Computed values

zinc blende germanium carbide, +3.6% strain along [111], no Poisson relaxation / PBE / average nearest-neighbor distance 2.007 Å / min. C–1NN distance 2.007 Å / largest C–ligand distance in the first coordination shell 2.054 Å
Ti<sub>3</sub>HfO<sub>8</sub> in Cmmm, #65, biaxially strained by +1.5% in the (010) plane, cell otherwise fixed / PBEsol / average nearest-neighbor distance 1.977 Å / min. O–1NN distance 1.963 Å / largest O–ligand distance in the first coordination shell 2.079 Å
MoNbN<sub>2</sub> in P-6m2, #187, at the lattice parameters of HfMoN<sub>2</sub> / PBEsol / average nearest-neighbor distance 2.192 Å / mean distance d<sub>avg</sub> of the 6 nearest atoms from the Nb site 2.217 Å
hafnium oxide, 2D sheet, at the lattice parameters of PtO<sub>2</sub> / PBE / average nearest-neighbor distance 2.079 Å / vertical distance between the top and bottom atoms 2.010 Å / mean distance d<sub>avg</sub> of the 6 nearest atoms from the Hf site 2.079 Å
manganese(III) chloride, 2D sheet / PBE / average nearest-neighbor distance 2.388 Å / vertical distance between the top and bottom atoms 2.720 Å / unit-cell parameter a 6.203 Å / mean distance d<sub>avg</sub> of the 6 nearest atoms from the Mn site 2.388 Å
Ga<sub>4</sub>Mo in Immm, #71, at the lattice parameters of CrGa<sub>4</sub> / PBEsol / average nearest-neighbor distance 2.458 Å / mean distance d<sub>avg</sub> of the 12 nearest atoms from the Mo site 2.793 Å
Zr<sub>2</sub>SrBaO<sub>6</sub> in Amm2, #38, [010]–[001] shear strain: +1.5% / PBEsol / average nearest-neighbor distance 2.203 Å / min. Zr–1NN distance 2.040 Å / largest Zr–ligand distance in the first coordination shell 2.154 Å
hafnium nitride in Fm-3m, #225, at the lattice parameters of TiN / PBEsol / average nearest-neighbor distance 2.103 Å / mean distance d<sub>avg</sub> of the 6 nearest atoms from the Hf site 2.103 Å
SiGeS<sub>2</sub>Se<sub>2</sub>, 2D sheet / PBEsol / average nearest-neighbor distance 2.379 Å / vertical distance between the top and bottom atoms 2.853 Å / unit-cell parameter a 3.389 Å / b 5.980 Å / mean distance d<sub>avg</sub> of the 6 nearest atoms from the Si site 2.388 Å
CdSnSeTe, 2D sheet / PBE / average nearest-neighbor distance 2.724 Å / vertical distance between the top and bottom atoms 2.992 Å / unit-cell parameter a 4.442 Å / b 4.868 Å / mean distance d<sub>avg</sub> of the 3 nearest atoms from the Cd site 2.700 Å
NbTiS4 in P-3m1, on the lattice of NbSnS4 / r²SCAN+D3(BJ) / average nearest-neighbor distance 2.477 Å / mean distance d<sub>avg</sub> of the 6 nearest atoms from the Ti site 2.449 Å
Al<sub>2</sub>GaInN<sub>4</sub> in P3m1, #156, biaxially strained by +2% in the (11-20) plane, cell otherwise fixed / PBEsol / average nearest-neighbor distance 1.955 Å / min. In–1NN distance 2.091 Å / largest In–ligand distance in the first coordination shell 2.218 Å
lead metastannate in P4mm, #99, at the lattice parameters of PbTiO<sub>3</sub> / LDA / average nearest-neighbor distance 2.062 Å / mean distance d<sub>avg</sub> of the 5 nearest atoms from the Sn site 1.952 Å
InTlK<sub>2</sub>O<sub>2</sub>Se<sub>2</sub> in Pmm2, #25, [100]–[001] shear strain: +2.4% / PBEsol / average nearest-neighbor distance 2.381 Å / min. Se–1NN distance 2.581 Å / largest Se–ligand distance in the first coordination shell 2.641 Å
RhCo in P2<sub>1</sub>/m, #11, at the lattice parameters of CoFe / PBEsol / average nearest-neighbor distance 2.364 Å / mean distance d<sub>avg</sub> of the 8 nearest atoms from the Rh site 2.462 Å
CdP2 in I4122, +1.5% shear strain between [110] and [001] / r2SCAN / average nearest-neighbor distance 2.341 Å / min. Cd–1NN distance 2.616 Å / largest Cd–ligand distance in the first coordination shell 2.651 Å
Mn<sub>2</sub>LaSi<sub>2</sub> in I4/mmm, #139, biaxially strained by +3% in the (001) plane, cell otherwise fixed / PBEsol / average nearest-neighbor distance 2.555 Å / min. La–1NN distance 3.201 Å / largest La–ligand distance in the first coordination shell 3.327 Å
AlTlO<sub>2</sub> in Fd-3m, #227, at the lattice parameters of KAlO<sub>2</sub> / PBE / average nearest-neighbor distance 2.148 Å / mean distance d<sub>avg</sub> of the 20 nearest atoms from the Tl site 3.407 Å
1T-titanium diselenide in P-3m1, #164, biaxially strained by +3% in the (0001) plane, cell otherwise fixed / PBE+D3(BJ) / average nearest-neighbor distance 2.566 Å / min. Se–1NN distance 2.566 Å / largest Se–ligand distance in the first coordination shell 2.566 Å
WMoS4 in P-6m2, +2.4% biaxial strain in the (0001) plane, other dimensions held / PBE+D3(BJ) / average nearest-neighbor distance 2.421 Å / min. S–1NN distance 2.417 Å / largest S–ligand distance in the first coordination shell 2.424 Å
MnMoP<sub>2</sub>Br<sub>2</sub> in P-6m2, #187, at the lattice parameters of MoReP<sub>2</sub>Br<sub>2</sub> / PBE+D3(BJ) / average nearest-neighbor distance 2.457 Å / mean distance d<sub>avg</sub> of the 6 nearest atoms from the Mn site 2.267 Å
ReSSe, 2D sheet / PBEsol / average nearest-neighbor distance 2.431 Å / vertical distance between the top and bottom atoms 3.440 Å / unit-cell parameter a 3.066 Å / mean distance d<sub>avg</sub> of the 6 nearest atoms from the Re site 2.471 Å
MoReTe4, sheet / PBEsol / average nearest-neighbor distance 2.682 Å / vertical distance between the top and bottom atoms 4.029 Å / unit-cell parameter a 3.359 Å / b 6.177 Å / mean distance d<sub>avg</sub> of the 3 nearest atoms from the Te site 2.724 Å
Sn<sub>3</sub>Ga in Fm-3m, #225, at the lattice parameters of GaPb<sub>3</sub> / PBE / average nearest-neighbor distance 3.365 Å / mean distance d<sub>avg</sub> of the 8 nearest atoms from the Sn site 3.365 Å